Relaxed structures from a DFT study of randomly placed Ta atoms on Al sites in Al (Fm-3m); 2.9 per 100 lattice sites

They can include metastable forms, forms that only their symmetry keeps from distorting, and reference structures, such as a clean host or a free molecule. Many lattices were held, and may come from another functional. Learned potentials proposed many of the starting structures, and made any amorphous part.

A periodic cell (202 Al and 6 Ta atoms), relaxed in PBEsol with the lattice free:
208
Lattice="4.0423 -10.0244 10.0187 4.0136 -8.0314 -12.0229 14.0892 6.0124 0.0215" pbc="T T T"
Al 6.005 -8.046 -10.033
Al 8.007 -6.014 -10.036
Al 12.003 -6.042 -9.973
Al 14.066 -4.066 -10.011
Al 10.029 -4.035 -10.021
Al 18.015 -4.01 -10.025
Al 16.027 -1.987 -10.026
Al 6.032 -10.04 -8.069
Al 10.046 -10.025 -8.071
Al 18.102 -5.998 -8.055
Al 8.036 -8.066 -8.045
Al 3.984 -8.034 -8.035
Al 12.068 -8.033 -8.025
Al 6.042 -6.037 -8.017
Al 10.002 -6.046 -8.003
Al 14.106 -6.021 -8.022
Al 16.074 -4.051 -8.031
Al 8.025 -4.013 -7.994
Al 12.077 -4.035 -7.991
Al 14.1 -2.02 -7.999
Al 16.091 0.001 -8.024
Al 6.056 -12.016 -6.041
Al 10.055 -12.014 -6.031
Al 8.041 -10.031 -5.994
Al 12.085 -10.023 -6.032
Al 10.049 -8.05 -6.023
Al 6.025 -8.032 -6.018
Al 14.096 -8.013 -6.014
Al 18.112 -8.002 -6.024
Al 4.011 -6.026 -5.986
Al 8.04 -6.01 -5.989
Al 12.068 -6.035 -6.016
Al 16.104 -6.035 -5.972
Al 2.043 -4.03 -5.953
Al 6.011 -4.013 -5.959
Al 10.062 -4.02 -6
Al 14.115 -4.019 -5.997
Al 18.073 -4.03 -6.002
Al 8.034 -2.012 -5.985
Al 12.086 -2.003 -5.985
Al 16.099 -1.995 -5.971
Al 14.118 -0.008 -5.958
Al 10.058 -14.032 -4.001
Al 8.044 -12.033 -4.009
Al 12.076 -12.016 -4.012
Al 16.093 -12.014 -3.993
Al 6.037 -10.028 -4.01
Al 10.07 -10.033 -4.001
Al 14.082 -10.018 -4.011
Al 18.102 -10.024 -4.011
Al 4.002 -8.023 -4.017
Al 8.06 -8.022 -3.991
Al 12.078 -8.027 -4.014
Al 16.099 -8.034 -3.987
Al 20.132 -8.022 -4.014
Al 6.055 -6.011 -3.976
Al 10.082 -6.022 -4.007
Al 14.087 -6.031 -3.979
Al 18.125 -6.041 -3.989
Al 8.057 -4.006 -3.977
Al 12.094 -4.012 -4.003
Al 16.109 -4.045 -3.984
Al 10.056 -2.001 -3.99
Al 14.12 -1.982 -3.999
Al 8.029 0.005 -3.951
Al 12.036 -0.001 -4.009
Ta 16.124 -0.018 -3.964
Al 14.151 1.987 -3.986
Al 3.998 -3.998 -3.932
Al 6.024 -1.995 -3.924
Al 12.104 1.977 -2.067
Al 10.026 -16.063 -1.991
Al 16.087 -14.088 -2
Al 8.042 -14.042 -2.011
Al 12.078 -14.018 -2.008
Al 18.078 -12.054 -1.995
Al 22.066 -12.066 -1.988
Al 6.049 -12.026 -2.01
Al 10.066 -12.024 -1.999
Al 14.105 -12.031 -2.015
Al 8.048 -10.041 -1.995
Al 12.08 -10.022 -2.003
Al 16.095 -10.029 -1.986
Al 20.108 -10.016 -2.01
Al 6.035 -8.03 -2.009
Al 10.073 -8.026 -2.004
Al 14.096 -8.03 -1.996
Al 18.113 -8.023 -1.994
Al 4.013 -6.067 -2.017
Al 8.064 -6.019 -1.98
Al 12.088 -6.021 -1.988
Al 16.105 -6.037 -1.974
Al 2.061 -4.007 -2.004
Al 6.024 -4 -1.976
Al 10.105 -4.029 -1.996
Al 14.108 -4.007 -1.996
Al 18.102 -4.022 -1.997
Al 8.116 -2.028 -1.974
Al 12.116 -1.987 -2.02
Al 16.096 -2 -1.988
Al 10.07 0.038 -2.006
Al 14.131 0.017 -2
Al 14.046 3.998 -1.994
Ta 4.042 -1.979 -1.891
Al 6.041 0.029 -1.925
Al 8.044 -16.051 -0.029
Al 10.07 -14.038 -0.004
Al 16.096 -12.054 0.02
Al 8.054 -12.033 0
Al 12.087 -12.028 0.007
Al 6.043 -10.028 0.002
Al 10.071 -10.034 0.009
Al 14.099 -10.04 0.014
Al 18.095 -10.021 0.004
Al 4.017 -8.047 0
Al 8.05 -8.033 0.014
Al 12.083 -8.023 0.001
Al 16.11 -8.028 0.032
Al 20.139 -8.015 0.009
Al 6.038 -6.022 0.008
Al 10.072 -6.034 0.014
Al 14.095 -6.02 0.021
Al 18.117 -6.026 0.04
Al 4.052 -4.061 -0.002
Al 8.067 -4.011 0.012
Al 12.117 -4.017 -0.009
Al 16.108 -4.021 0.031
Al 1.972 -2.012 0.014
Al 6.08 -1.975 0.008
Al 10.138 -1.996 -0.003
Al 14.112 -1.987 0.028
Ta 3.96 0.04 0.02
Al 8.092 0.012 0.003
Al 12.102 0.026 -0.001
Al 6.025 1.958 -0.014
Al 10.066 2.004 -0.004
Al 14.101 2.011 0.015
Al 12.03 3.968 -0.013
Al 16.131 -0.004 0.081
Ta 4.037 -2.001 1.921
Al 8.059 -14.069 2.011
Al 10.059 -12.05 2.027
Al 6.06 -12.044 2.014
Al 14.095 -12.049 2.027
Al 8.062 -10.043 2.016
Al 12.074 -10.042 2.003
Al 16.111 -10.047 2.028
Al 6.064 -8.049 2.018
Al 10.059 -8.032 2.006
Al 14.102 -8.038 2
Al 18.135 -8.049 2.035
Al 4.061 -6.071 2.035
Al 8.051 -6.02 2.012
Al 12.088 -6.037 2
Al 16.131 -6.034 2.045
Al 2.079 -4.004 2.001
Al 6.056 -3.979 1.977
Al 10.089 -4.037 2.02
Al 14.108 -4.035 2.025
Al 18.125 -4.036 2.046
Al 8.116 -1.986 2.003
Al 12.103 -2.038 1.999
Al 6.01 -0.008 1.961
Al 10.098 0.037 2.008
Al 14.087 0.029 2.024
Ta 12.076 1.996 1.971
Al 16.116 -2.031 2.051
Al 8.062 -12.042 4.033
Al 6.079 -10.036 4.034
Al 10.064 -10.035 4.047
Al 14.068 -10.028 4.028
Al 16.129 -8.051 4.027
Al 4.046 -8.048 4.042
Al 8.066 -8.021 4.025
Al 12.059 -8.045 3.991
Al 6.052 -6.002 4.005
Al 10.081 -6.043 4.029
Al 14.082 -6.045 4.016
Al 4.055 -3.977 3.966
Al 8.067 -4.003 4.006
Al 12.093 -4.035 4.021
Al 16.108 -4.03 4.043
Al 10.108 -1.997 4
Al 14.102 -1.997 4.006
Al 12.09 0.028 3.983
Al 16.121 0.023 4.007
Al 18.142 -6.038 4.063
Al 6.062 -8.023 6.039
Al 14.058 -8.023 6.023
Al 4.034 -6.018 6.018
Al 8.066 -6.004 6.027
Al 12.071 -6.042 6.042
Al 16.089 -6.044 6.017
Al 10.084 -4.018 6.04
Al 14.079 -4.019 6.034
Al 12.089 -1.988 6.019
Al 16.098 -1.987 6.003
Al 6.088 -11.985 6.093
Al 8.077 -10.025 6.08
Al 10.07 -8.038 6.074
Al 18.127 -4.012 6.054
Al 4.013 -8.028 8.014
Ta 12.099 -8.021 8.044
Al 10.091 -6.039 8.036
Al 14.076 -6.041 8.014
Al 16.079 -4.006 8.01
Al 6.026 -10.037 8.073
Al 8.011 -7.998 8.059

A periodic cell (202 Al and 6 Ta atoms), relaxed in PBEsol with the lattice free:
208
Lattice="4.0528 -8.0433 -12.0327 -12.0358 4.0644 -8.0095 7.9953 12.0463 -4.0353" pbc="T T T"
Al -1.991 4.051 -22.078
Al 0.002 6.066 -22.08
Al -4.005 0.061 -20.077
Al -1.976 2.056 -20.071
Al 0.045 4.039 -20.077
Al -1.972 6.056 -20.063
Al 2.016 6.074 -20.079
Al 0.022 8.085 -20.063
Al -5.985 -1.955 -20.047
Al -3.983 4.071 -20.047
Al 5.992 6.032 -20.035
Al -5.981 -3.966 -18.055
Al -3.962 -1.975 -18.091
Al -1.967 0.042 -18.075
Al -5.986 0.053 -18.059
Al 0.035 2.035 -18.061
Al 4.021 2.013 -18.059
Al -3.98 2.056 -18.066
Al -1.981 8.064 -18.066
Al 2.039 8.065 -18.087
Al -7.981 -1.961 -18.023
Al 2.021 0.028 -18.026
Al 2.018 4.039 -18.042
Al 6.007 4.023 -18.047
Al -1.961 4.072 -18.046
Al 4.005 6.041 -18.041
Al -3.989 6.059 -18.04
Al 0.026 6.076 -18.047
Al 0.044 10.063 -18.034
Al -2 12.063 -18.049
Al -3.963 -4.01 -16.062
Al -0.001 -4.027 -16.059
Al -5.952 -1.969 -16.051
Al 2.021 -2.035 -16.076
Al -3.978 0.026 -16.091
Al 6.025 2.007 -16.063
Al 8.028 4.015 -16.06
Al -1.991 10.065 -16.058
Al -1.991 -1.982 -16.042
Al -7.985 0.03 -16.021
Al 0.021 0.005 -16.039
Al 4.026 0.009 -16.039
Al -5.978 2.031 -16.033
Al -1.994 2.03 -16.047
Al 2.02 2.001 -16.033
Al 0.006 4.034 -16.017
Al 4.008 4.016 -16.035
Al -3.98 4.064 -16.037
Al 2 6.035 -16.026
Al 6.022 6.024 -16.033
Al -5.973 6.078 -16.019
Al -1.976 6.076 -16.03
Al 3.996 8.003 -16.033
Al -4.007 8.084 -16.036
Al 0.037 8.075 -16.021
Al 2.051 10.056 -16
Al 2.041 -4.039 -14.062
Al 4.031 -2.016 -14.051
Al 8 -2.015 -14.067
Al 8.034 2.003 -14.056
Al 10.037 4.008 -14.058
Al 6.047 8.05 -14.065
Al 0.025 -6.02 -14.024
Al -1.992 -3.995 -13.997
Al -3.992 -1.989 -14.012
Al 0.025 -2.01 -14.039
Al -5.972 0.013 -14.012
Al -1.999 -0.005 -14.031
Al 2.044 -0.024 -14.044
Al 6.039 0.001 -14.042
Al -7.996 2.026 -14.018
Al -3.98 2.01 -14.034
Al 0.002 1.987 -14.033
Al 4.033 1.987 -14.041
Al -2.011 4.022 -14.028
Al 1.996 3.984 -14.03
Al 6.032 4.008 -14.043
Al -5.954 4.061 -14.022
Al 4 6.015 -14.04
Al 8.05 6.028 -14.044
Al -3.977 6.097 -14.017
Al -0.001 6.076 -14.021
Ta 2.034 7.995 -14.041
Al -6.006 8.085 -14.023
Al -2.029 8.103 -14.036
Al 0.037 10.038 -14.005
Al -4.019 10.086 -14.008
Al -2.033 12.083 -14.007
Al -5.973 2.015 -12.063
Al 6.029 6.029 -12.052
Al 4.026 8.012 -12.065
Al 8.036 8.034 -12.066
Al -0.002 8.075 -12.06
Al 0.003 12.07 -12.069
Al -2.082 14.152 -12.062
Al 4.022 -8.022 -12.03
Al 2.034 -6.018 -12.013
Al 0.047 -4.004 -12.029
Al 4.041 -4.016 -12.022
Al -2.011 -1.992 -12.004
Al 2.052 -2.018 -12.027
Al 6.039 -2.008 -12.049
Al -8.028 0.025 -11.981
Ta -3.988 0.007 -12.049
Al 0.053 -0.016 -12.05
Al 4.046 -0.011 -12.031
Al -10.042 2.049 -12.04
Al -2.021 1.987 -12.05
Al 2.035 1.983 -12.043
Al 6.041 2.006 -12.032
Al 0.005 4.032 -12.048
Al 4.004 4.016 -12.044
Al 8.042 4 -12.043
Al -8.008 4.051 -12.037
Al -4.005 4.068 -12.012
Al -2.001 6.049 -12.009
Al 2.006 6.039 -12.034
Al 10.049 6.018 -12.05
Al -5.999 6.096 -12.015
Al -4.009 8.103 -12.009
Al 2.067 9.976 -12.049
Al -6.083 10.085 -12.034
Ta -2.005 10.106 -12.034
Al -4.041 12.079 -12.026
Al 0.016 1.984 -10.1
Al 8.034 6.01 -10.052
Al -6.073 8.114 -10.057
Al -4.011 10.079 -10.056
Al 0.015 10.055 -10.079
Al -2.024 12.128 -10.081
Al 1.953 12.09 -10.054
Al -0.043 14.105 -10.068
Al 2.047 -4.015 -10.014
Al -4.013 -1.984 -10.04
Al 0.029 -1.984 -10.036
Al 4.031 -2.003 -10.012
Al -2.022 0.017 -10.036
Al 2.029 0.01 -10.006
Al 6.038 -0.011 -10.027
Al -5.971 0.077 -10.028
Al -4.043 1.991 -10.029
Al 4.03 2.005 -10.02
Al -8.02 2.051 -10.025
Al -6.008 4.023 -10.022
Al -2.002 3.966 -10.041
Al 1.995 3.996 -10.025
Al 6.017 4.016 -10.036
Al -10.041 4.076 -10.039
Al 4.001 6.021 -10.022
Al -8.031 6.066 -10.024
Al -3.999 6.089 -10.018
Al -0.006 6.072 -10.049
Al 2.045 8.037 -9.996
Al 6.017 8.023 -10.039
Ta -1.987 8.084 -10.042
Al 4 10.052 -10.047
Al -6.02 6.134 -8.055
Al -1.998 6.058 -8.053
Al -4.001 8.096 -8.066
Al 6.008 10.054 -8.062
Al -0.033 12.083 -8.054
Al 3.968 12.092 -8.061
Al -1.991 -1.99 -8.035
Al 2.021 -2.007 -7.995
Al -4.042 0.045 -7.981
Al 0.029 0.016 -8.009
Al 4.041 -0.005 -7.989
Ta -6.07 2.05 -8.014
Al -1.967 1.982 -8.046
Al 1.999 2.006 -8.005
Al -4.02 4.007 -8.035
Al -0.015 3.999 -8.047
Al 4.012 3.997 -8.015
Al -8.009 4.064 -8.04
Al 1.972 6.034 -8.015
Al 6.013 6.021 -8.032
Al 4.022 8.046 -8.018
Al 8.02 7.999 -8.03
Al -0.019 8.085 -8.049
Al -2.011 10.071 -8.035
Al 1.992 10.071 -8.027
Al -6.04 4.048 -6.05
Al -2.019 3.999 -6.064
Al -4.023 6.046 -6.051
Al 5.992 12.067 -6.057
Al 0.015 -2.055 -6.008
Al -2.01 0.027 -6.031
Al 1.994 0.01 -6.019
Al -4.104 2.04 -6.018
Ta -0.009 2.013 -6.024
Al 4.06 1.996 -6.017
Al 1.958 4.007 -6.044
Al 3.977 6.027 -6.031
Al -0.039 6.092 -6.038
Al 5.998 8.026 -6.019
Al 1.988 8.068 -6.021
Al 7.985 10.03 -6.038
Al 3.995 10.076 -6.049
Al -0.024 4.002 -4.052
Al 3.96 3.996 -4.055
Al -0.01 0.017 -4.045
Al -2.003 2.019 -4.041
Al 1.989 1.993 -4.041
Al 1.952 6.023 -4.036
Al 3.964 8.046 -4.031
Al 5.97 10.044 -4.041
Al -0.019 2.019 -1.981
Al 1.964 4.006 -2.038

A periodic cell (202 Al and 6 Ta atoms), relaxed in PBEsol with the lattice free:
208
Lattice="-0.0053 8.0455 12.0559 -0.0319 -12.0707 8.039 16.0011 0.0262 -0.0245" pbc="T T T"
Al 0.02 -0.004 0.002
Al 3.978 0.014 0.028
Al 7.992 0.004 0.006
Ta 3.999 -1.992 1.987
Al 8.014 -2.002 1.988
Al 12.046 -1.968 2.006
Al 15.969 -1.964 1.95
Al 1.998 -0.025 2.035
Al 5.961 0.003 2.004
Al 10.023 0.006 2.009
Al 14.014 0.022 1.999
Al 3.941 -3.976 3.976
Al 7.979 -3.999 3.995
Al 12.053 -3.98 3.984
Al 15.964 -4.029 3.954
Ta 1.88 -2.024 4.005
Al 5.984 -2.001 3.979
Al 9.99 -2.001 4.012
Ta 14.078 -1.976 3.996
Al 3.952 -0.046 3.997
Al 7.979 -0.002 3.995
Al 12.041 -0.001 4.003
Al 15.989 0.046 3.988
Al 2.015 2.039 4.019
Al 5.988 2.017 3.999
Al 9.99 2.021 4.005
Al 13.993 2.088 4.002
Al 1.98 -8.097 5.998
Al 5.977 -8.056 6.012
Al 13.997 -8.069 6.043
Al 9.973 -8.017 6.028
Al -0.019 -6.07 5.957
Al 3.957 -6.036 5.968
Al 7.973 -6.004 6.005
Al 12.016 -6.021 5.984
Al 1.96 -4.012 5.972
Al 5.948 -3.984 6.007
Al 10.016 -4.008 5.982
Al 14.013 -3.983 5.985
Al -0.01 -2.016 6.043
Al 3.929 -2.021 6.009
Al 7.985 -2 6.023
Al 12.038 -1.992 5.978
Al 1.979 -0.037 6.003
Al 5.957 -0.023 5.998
Al 10.007 0.005 5.995
Al 14.01 0.006 5.979
Al 0.011 2.019 5.994
Al 3.968 2.02 6.003
Al 7.984 1.999 6.011
Al 12.008 2.015 5.998
Al 9.987 4.026 6.026
Al 9.982 -10.056 8.031
Al 3.952 -8.012 8.033
Al 7.976 -8.029 8.02
Al 11.973 -8.025 8.034
Al 1.967 -6.018 7.966
Al 5.962 -6.026 7.995
Al 9.992 -6 7.999
Al 13.99 -6.007 8.004
Al -0.006 -4.022 8.037
Al 3.944 -4.02 8.023
Al 7.982 -4.017 8.013
Al 12.007 -3.987 8.002
Al 9.993 -1.992 8.004
Al 3.977 -0.023 8.024
Al 7.989 0.012 8.018
Al 12.002 0 7.985
Al 15.982 0.001 7.999
Al 1.981 1.994 8.027
Al 5.982 2.016 8.009
Al 10.001 2 8.022
Al 14.001 2.027 7.973
Al 0.01 4.003 8.036
Al 3.988 4.012 8.017
Al 7.996 4.015 8.044
Al 11.991 4.021 8.027
Al 1.98 -10.062 8.115
Al 5.95 -10.037 8.064
Al 13.985 -10.026 8.06
Al 0.007 -8.042 8.054
Al 1.984 -2.02 8.077
Al 5.982 -2.007 8.051
Al 13.982 -2.002 8.059
Al 7.97 -10.048 10.035
Al 11.986 -10.038 10.046
Al 5.963 -7.993 10.046
Al 9.965 -8.039 10.017
Al 13.976 -7.974 10.046
Al 7.988 -6.024 10.018
Al 11.961 -6 10.015
Al 5.971 -4.034 10.037
Al 9.989 -3.984 10.025
Al 7.988 -1.996 10.018
Al 11.985 -1.973 10.043
Al 1.987 0.027 10.047
Al 5.991 0.016 10.03
Al 9.978 0.016 10.021
Al 13.98 0.044 10
Al 3.998 2.017 10.048
Al 7.984 2.036 10.043
Al 11.989 2.009 10.024
Al 15.978 2.031 10.045
Al 9.999 4.02 10.047
Al 13.986 4.028 10.004
Al 0.01 6.033 10.02
Al 4 6.033 10.015
Al 11.976 6.051 10.014
Al -0.023 -10.03 10.105
Al 3.95 -9.999 10.093
Al 1.978 -7.969 10.07
Al -0.013 -6.013 10.069
Al 3.948 -5.998 10.051
Al 1.966 -4.022 10.067
Al 13.978 -4.007 10.06
Al 3.98 -2.012 10.056
Al 15.966 -1.977 10.06
Al 1.999 3.998 10.079
Al 5.988 4.04 10.05
Al 7.999 6.042 10.051
Al 13.985 6.08 11.94
Al 7.975 -8.04 12.044
Al 11.951 -8.013 12.044
Al 9.968 -6.018 12.029
Al 7.99 -4.004 12.032
Al 1.974 -1.951 12.036
Al 5.986 -2.006 12.046
Al 9.975 -1.971 12.045
Al 7.965 0.023 12.028
Al 11.98 0.032 12.049
Al 2.027 6.04 12.043
Al 10.003 6.045 12.045
Al 12.013 8.061 12.033
Al -0.012 -7.987 12.073
Al 3.956 -7.976 12.052
Ta 1.961 -5.985 12.062
Al 6.005 -6.008 12.055
Al 13.942 -6 12.054
Al -0.02 -4.007 12.091
Al 3.949 -4.011 12.061
Al 11.971 -3.988 12.052
Al 13.974 -1.971 12.068
Al 3.985 -0.005 12.065
Al 15.967 0.032 12.071
Al 1.976 2.016 12.107
Al 5.966 2.017 12.08
Al 9.997 2.034 12.056
Al 13.987 2.021 12.062
Al 3.984 4.046 12.079
Al 7.983 4.048 12.061
Al 12.016 4.046 12.055
Al 15.981 4.072 12.052
Al 5.97 6.048 12.058
Al 1.97 -8.012 14.048
Al 5.959 -8.031 14.041
Al 13.975 -8.001 14.039
Al 11.977 -1.978 14.046
Al 9.946 0.027 14.045
Ta 13.953 0.008 14.029
Al 7.972 2.029 14.049
Al 13.998 4.115 14.032
Al -0.007 -6.038 14.075
Al 3.949 -6.022 14.053
Al 7.977 -6.023 14.063
Al 11.954 -6.028 14.052
Al 1.973 -4.019 14.074
Al 5.963 -4.023 14.057
Al 9.968 -4.01 14.058
Al 13.986 -4.034 14.055
Al -0.014 -1.995 14.095
Al 3.962 -2.036 14.075
Al 7.978 -1.999 14.058
Al 2.01 -0.059 14.097
Al 5.972 -0.02 14.081
Al 3.96 1.966 14.082
Al 12.014 2.035 14.058
Al 15.962 1.991 14.069
Al 1.991 4.068 14.055
Al 5.952 4.05 14.06
Al 10.02 4.051 14.071
Al 11.966 -3.998 16.049
Al 13.944 -1.984 16.019
Al -0.023 -0.088 16.036
Al 11.975 0.008 16.033
Al 13.973 1.941 16.038
Al 1.983 1.972 16.02
Al 9.988 2.017 16.05
Al 1.972 -6.084 16.109
Al 5.978 -6.033 16.06
Al 9.957 -6.032 16.079
Al 13.962 -6.028 16.06
Al -0.01 -4.02 16.07
Al 3.97 -4.041 16.064
Al 7.983 -4.014 16.08
Ta 2.002 -2.072 16.104
Al 6.006 -2.029 16.073
Al 9.98 -1.972 16.062
Al 3.974 -0.058 16.08
Al 7.98 0.017 16.077
Al 5.973 2.029 16.057
Al 13.977 -3.975 18.025
Al 1.982 -4.026 18.093
Al 5.96 -4.022 18.085
Al 9.978 -3.996 18.065
Al -0.007 -2.025 18.075
Al 3.964 -2.026 18.092
Al 7.982 -2.008 18.101
Al 11.97 -1.975 18.065
